WC run on IrCuAl2 (Cmme) finished: computed band gap = 0.00 eV
DD-RSH-CAM run on Ba₂Al₂O₅ (I4̄2m) finished: computed band gap = 5.99 eV
AM05+U run on Sc₂SbSe (R3̄m) finished: computed band gap = 0.00 eV
B3PW91 run on CuSiPS (R3m), lattice fixed to that of CuSiAsS finished: computed band gap = 1.45 eV
TASK run on LaScTa2O8 (C2), -1% biaxial strain in the (100) plane finished: computed band gap = 4.78 eV
DFT-HSE06 run on BiSb₃In₄O₁₂ (Pm) finished: computed band gap = 2.97 eV
DFT-PBEsol run on D022-TiGa3 (I4/mmm) finished: computed band gap = 0.00 eV; vs measured: band gap = 0 eV (tetragonal, a metal, no gap)
DFT-HSE06 run on TiNbMnRu (Cmm2) finished: computed band gap = 0.00 eV
DFT-r2SCAN run on TiIrGeSi (Cmmm) finished: computed band gap = 0.00 eV
DFT (LDA) run on Mg₂Cd₄S₃Se₃ (P3m1), under an applied pressure of 4.5 GPa finished: computed band gap = 0.97 eV
WC run on GaAl₂P₂Sb (I4̄m2), -3.6% strain applied along the [001] axis finished: computed band gap = 0.81 eV
M06-SX run on Na₂AcYS₄ (P2/m), under an applied pressure of 4.5 GPa finished: computed band gap = 3.43 eV
optB88-vdW run on Hf2GaN (R3m) finished: computed band gap = 0.00 eV
DFT-HSE06 run on ZnPd₅As (P4/mmm), lattice fixed to that of MgPd₅As finished: computed band gap = 0.00 eV
evGW0@r2SCAN run on In₂BiSbS₂ (Cm) finished: computed band gap = 1.58 eV
DFT-HSE06 run on Ga4AlP2As3 (R3m), +1.5% biaxial strain in the (0001) plane finished: computed band gap = 1.69 eV
r2SCAN+rVV10 run on MgMoSe₄ (C2/c), under biaxial strain of -1.5% in the (010) plane finished: computed band gap = 0.00 eV
DFT-PBEsol run on NbTa₂C₂ (R3̄m) finished: computed band gap = 0.00 eV
SCAN0 run on InGaAlSb₂As (Cc) finished: computed band gap = 1.81 eV
r2SCAN0 run on ordered Ba₀.₇₅Ca₀.₂₅Te (Cmmm), (001) in-plane biaxial strain of +2%, no out-of-plane cell relaxation finished: computed band gap = 3.23 eV
SOGGA run on KAg₂ (Imma) finished: computed band gap = 0.00 eV
DFT-HSE06 run on Cu₂ZrAs₂ (P3̄m1) finished: computed band gap = 0.00 eV
DFT-HSE06 run on Bi2O2S (Pnnm), +1% uniaxial strain along [001] finished: computed band gap = 1.60 eV
DFT-HSE06 run on Sr2TiPbO6 (Fm-3m), on the lattice of Ba2TiPbO6 finished: computed band gap = 2.90 eV
HSE12 run on Sc₃C (P6₃/mcm), lattice fixed to that of Sc₃O finished: computed band gap = 0.00 eV
mBEEF run on InGa₂Ge (R3̄m) finished: computed band gap = 0.00 eV
DD-RSH-CAM run on ScMoN₃ (Ama2), under biaxial strain of +4.5% in the (100) plane finished: computed band gap = 2.14 eV
HSE12s run on V4C3 (R-3m) finished: computed band gap = 0.00 eV
DFT-r2SCAN run on In₃AlP₃As (Amm2) finished: computed band gap = 1.36 eV
HISS run on MgIrZn (Amm2) finished: computed band gap = 0.00 eV
DD-RSH-CAM run on SrZn2F6 (P-31m) finished: computed band gap = 11.76 eV
LC-ωPBE run on Ra₃Sr₃Se₂O₄ (P1̄) finished: computed band gap = 7.52 eV